LAK on r2SCAN geometries run on amorphous InGaZnO4 (cooled at 270 K/ps), O atom (bonded to 1 In, 1 Ga and 1 Zn; 3.34 Å from the defect) at an O vacancy (charge +2; the missing O was bonded to 1 In, 1 Ga and 2 Zn; nearest metals In at 2.2 Å, Ga at 2.4 Å, Zn at 2.4 Å, Zn at 2.5 Å and In at 3.6 Å) (remark: such values missed their lab check; a learned potential made the glass) finished: quadrupole coupling C_Q of ¹⁷O = 4.92 MHz
ωB97M-V//r2SCAN+rVV10 run on amorphous HfF4, reaction HfH2* + F* + H2(g) → HfH3* + HF(g) at a top Hf atom (originally bonded to 6 F), cell area 1.39 nm² (remark: not checked against measurements; includes a rearrangement of the surface; one site of one small amorphous model) finished: reaction energy of the ligand's uptake = 1.93 eV
HSE06+rVV10 on r2SCAN+rVV10 geometries run on one W atom on free-standing monolayer 1H-WSe2 with one W vacancy, where it lands from above, in a periodic sheet of 80 atoms finished: highest filled level relative to the vacuum (on the atom's side) = -5.56 eV, lowest empty level relative to the vacuum (on the atom's side) = -3.50 eV
DFT-r2SCAN run on 2H-WSe2 (P63/mmc, hexagonal), O_Se, 2H polytype, at the measured lattice, charge 0, C3v symmetry, local vibrational mode: the highest of 3 finished: share of the mode's kinetic energy (on the defect's O) = 0.94, angle of the motion from the c axis (for the defect's O) = 1 degrees
DFT-r2SCAN run on C-type Y2O3, Na_i diffusion, path: the lowest for long-range travel, charge +1 (remark: not checked against measurements) finished: migration barrier = 1.14 eV
HSE06 on r2SCAN geometries run on amorphous In-Zn-O with In:Zn = 1:1, O atom (neighbours Zn at 1.97 Å (which has 4 O), Zn at 2.04 Å (4 O), Zn at 2.07 Å (4 O), In at 2.12 Å (4 O); 3.04 Å from the defect) at an O vacancy (charge +1; the missing O was bonded to 4 In; nearest metals In at 2.1 Å, In at 2.3 Å, In at 2.4 Å, In at 2.4 Å and Zn at 3.3 Å) (remark: a learned potential made the glass; it may ionize in a larger cell; this form is never the stable one in HSE06) finished: net s spin on the atom (in its PAW sphere) = 0.007 electrons, net p spin on the atom (in its PAW sphere) = 0.046 electrons
harmonic transition-state theory on r2SCAN+rVV10//rev-vdW-DF2 run on the reaction MeCpH* → (MeCp)* + H* on Sc/Si-terminated ScSi(010) (axes c < a < b), MeCpH: 1-methylcyclopentadiene (remark: the same calculation in rev-vdW-DF2 missed its lab check on barriers) finished: log10 of the forward rate constant in s⁻¹ (200 °C) = 11.1, log10 of the forward rate constant in s⁻¹ (300 °C) = 11.5, log10 of the forward rate constant in s⁻¹ (400 °C) = 11.7, log10 of the backward rate constant in s⁻¹ (300 °C, per site at unit coverages) = 0.7, log10 of the reaction probability per collision from the gas (300 °C) = 0.0
HSE06-D3(BJ)//r2SCAN+rVV10 run on germanium (100) surface, 2×1 dimer reconstruction, with one hydrogen atom on each dimer atom, reaction SiH4 → SiH3* + H*, supercell area of 1.28 nm² (remark: r2SCAN+rVV10 missed its lab check on barriers) finished: activation barrier (from the adsorbed state) = 1.98 eV, transition-state energy (relative to the separated reactants) = 1.67 eV
r2SCAN+rVV10 run on O_N at the 180° (10-10) domain wall in wurtzite AlN, zigzag polarity inversion boundary (IDB*), +2% biaxial strain normal to [0001], defect charge +1 e, one defect for every 93 Å² of boundary (remark: not checked against measurements; uncorrected for its images' field, which can attract the wall) finished: binding energy to the wall (positive if they attract) = 0.116 eV, size of its energy difference between the two domains = 0.000 eV
RPBE ΔSCF on r2SCAN+rVV10 geometries run on Ru(0001)-(2×2) with 0.25 ML of O in hcp sites, C atom (bonded to H and 2 N; C-N 1.32 to 1.33 Å) of intact adsorbed 1,2,4-triazole, surface coverage 0.99 nm⁻² (remark: not checked against measurements) finished: core-level C 1s binding-energy shift (relative to C bonded to H and 2 N in gaseous triazole, 1.32 and 1.34 Å from its heavy neighbours, after adding the adsorbate-free surface's work function) = -1.54 eV
r2SCAN ΔSCF on r2SCAN+rVV10 geometries run on hydroxylated monoclinic HfO2(-111) surface (2.3 terminal OH/nm², 2.3 bridging OH/nm²), Hf atom (in C13H17HfO; bonded to O and 10 C, and to O of the surface) of the adsorbed product of the step O-H* + Hf(MeCp)2Me(OMe) → O-Hf(MeCp)2(OMe)* + CH4, surface coverage 0.76 nm⁻² (remark: its lab check passed, but had no case like this; the product may have lower forms; less sure for a transition metal in a compound) finished: core-level Hf 4f7/2 binding-energy shift (relative to the substrate's own line) = 0.09 eV, initial-state part of the Hf 4f7/2 shift (relative to the substrate's own line) = 0.25 eV, final-state (screening) part of the Hf 4f7/2 shift (relative to the substrate's own line) = -0.16 eV
rev-vdW-DF2//r2SCAN+rVV10 run on GaF3(01-12) at its fivefold site, reaction GaCl2* + F* + SiCl4(g) → GaCl3* + SiFCl3(g) at a top Ga atom (originally bonded to 5 F), cell area 2.01 nm² (remark: not checked against measurements; a state may be metastable) finished: reaction energy of the ligand's uptake = -0.05 eV
r2SCAN-D4//ωB97X-D3(BJ) run on the gas-phase dissociation GaMe(NMe2) → GaMe + NMe2 (remark: not checked against measurements) finished: bond dissociation energy at 0 K = 1.58 eV
rev-vdW-DF2 run on reaction of adsorbed cyclo[CH(O)CH2CHCHCHCH2CH2CH] with adsorbed O to adsorbed cyclo[CH(O)CH2CHCHCHCHCH2CH] and OH on Cu(111) finished: C-H distance in the transition state (breaking bond) = 1.31 Å, H-O distance in the transition state (forming bond) = 1.28 Å, magnitude of the transition state's imaginary frequency (rigid slab) = 1293 cm-1, net Bader charge on the adsorbate in the transition state = -1.63 e, zero-point correction to the forward barrier = -0.14 eV
r2SCAN+rVV10 run on unsupported 6-cation-layer (100) slab cleaved from ferroelectric o-Hf0.5Zr0.5O2 (Pca21), P along c, Hf and Zr ordered on alternate planes, F substituted for 2 O per 26 Å² on each face, 2 F per O removed (remark: not checked against measurements) finished: spacing between cation layers 1 and 2 (counted from the polarization's positive face) = 2.646 Å, spacing between cation layers 2 and 3 (counted from the polarization's positive face) = 2.623 Å, spacing between cation layers 3 and 4 (counted from the polarization's positive face) = 2.623 Å, spacing between cation layers 4 and 5 (counted from the polarization's positive face) = 2.623 Å, spacing between cation layers 5 and 6 (counted from the polarization's positive face) = 2.652 Å
DD-PBE0 on HSE06 geometries run on Si, Y_i, charge +2, spin 1/2, about C3v symmetry, nucleus: Si with 4 Si at 2.35 Å, 5.99 Å from the atom with the most spin, mean of 3 alike (remark: the isotropic part lacks core polarization) finished: isotropic ²⁹Si hyperfine coupling a = -16.8 MHz, axial ²⁹Si hyperfine coupling b (A∥ = a + 2b) = -0.65 MHz
PBE0-D3(BJ)/SMD//B3LYP-D4 run on aqueous cleavage of the In-O bond of In(OH)2(H2O)-OZn(OH)(H2O)2 (a cluster model of an oxide of In, Ga, Zn or Sn, such as IGZO or ITO) by acid hydrolysis with H3O⁺, 3 additional explicit water molecules, 1 M etchant, hydrolysis (remark: this method missed its lab check; includes the metal's uptake of water; the metal may hold too few waters; forms with a further bridge, which can be much lower, were left out) finished: Gibbs energy of the reactant complex relative to the separated reactants (25 °C) = -46.9 kJ/mol, Gibbs energy of the transition state relative to the separated reactants (In-O breaks, 25 °C) = -3.8 kJ/mol, Gibbs energy of the product complex relative to the separated reactants (25 °C) = -30.5 kJ/mol
DD-PBE0 + transition-state theory with r2SCAN prefactors run on O vacancy in amorphous In–Ga–Zn–O with a cation ratio In:Ga:Zn of 5:1:6, structure 4, 162 atoms per cell (remark: a learned potential made the glass; not checked against measurements) finished: log10 of the defect's diffusivity in cm²/s (at 100 °C, Fermi level at the conduction band minimum, with trapping at charge 0) = -19.2, log10 of the defect's diffusivity in cm²/s (at 200 °C, Fermi level at the conduction band minimum, with trapping at charge 0) = -15.5, log10 of the defect's diffusivity in cm²/s (at 300 °C, Fermi level at the conduction band minimum, with trapping at charge 0) = -13.0, log10 of the defect's diffusivity in cm²/s (at 400 °C, Fermi level at the conduction band minimum, with trapping at charge 0) = -11.3
transition-state theory on r2SCAN+rVV10 run on clean (0001) facet of Co, reaction MoCl5 → MoCl5* (between the inhibitors) at a full inhibitor layer of acetylacetone (enol) (bound by Hacac → C5H7O2* + ½ H2; 2.7 per nm²), surface cell area 1.47 nm², p = 10 Pa (remark: not checked against measurements; each molecule is taken to wait as the bound ion; from a constrained structure, not a true saddle; other bonds change too; the adsorbed precursor is ionized, so this holds only at about one per cell; the inhibitors move aside, over an unknown barrier; the product can fall back, so it assumes a further step that takes 1 s; the top may be a constrained point on the way into the layer; with estimated vibrations) finished: log10 of the net rate per site in s⁻¹, ignoring competing reactions (250 °C) = -3.8, log10 of the net rate per site in s⁻¹, ignoring competing reactions (400 °C) = -2.7, log10 of the net rate per site in s⁻¹, ignoring competing reactions (550 °C) = -3.3
ωB97M-V//ωB97X-D3(BJ) run on gas-phase ion-pair formation e⁻ + Fe(CO)3(OH2) → Fe(CO)2(OH2)⁻ (as loosely held pieces) + CO⁺ + e⁻ (remark: not checked against measurements; a ground state's spin is unsure; spin-contaminated) finished: thermochemical threshold energy at 0 K = 14.85 eV
PBE0-D3(BJ) on r2SCAN+rVV10 geometries run on a-ZrO2, reaction Zr-O + H2O → Zr-OH + H-O of one molecule with one Zr-O bond, scissile bond of 1.96 Å chosen to give a low-energy product, attacked Zr center 6-fold coordinated by O, departing O 2-fold by Zr with a bond angle of 146° (remark: a learned potential made the glass) finished: computed gap of the cell at Γ (before the molecule comes) = 6.01 eV, computed gap of the cell at Γ (with the molecule beside it, before it reacts) = 5.96 eV
r2SCAN+rVV10 run on acetic acid adsorbed on bare Si0.5Ge0.5(100), with buckled dimers (p(2×2)), molecularly adsorbed at 0.82 per nm² (remark: this method missed its lab check; one random arrangement of the alloy) finished: adsorption energy (negative if bound) = -1.42 eV
PBE0-D3(BJ)/SMD//B3LYP-D4 run on aqueous oxidation of the Si-Si bond of Si(OH)-Si under the dimer of a nine-atom cage cut from Si(100) and capped with H (a cluster model of silicon) by peracetic acid, 3 extra explicit H2O, [etchant] = 1 M, multistep oxidation pathway (remark: this method missed its lab check) finished: Gibbs energy barrier at 25 °C (largest rise from the reactants or any minimum reached first) = 72.5 kJ/mol, log10 of the Eyring rate per bond in s⁻¹ (25 °C, 1 mol/L of etchant) = 0.1
HISS run on low quartz (SiO2), Si_i, total spin moment of 0 μB in the +4 charge state and 1 μB in the +3 charge state, with a metastable structure in the +4 charge state (remark: one charge is never the lowest (negative U); an unsure charge correction; one vibration describes it poorly; such barriers missed their lab check, and real ones can be far lower) finished: classical capture barrier from the configuration-coordinate curves (hole capture at charge +3) = 0.20 eV, Marcus capture barrier (hole capture at charge +3) = 0.08 eV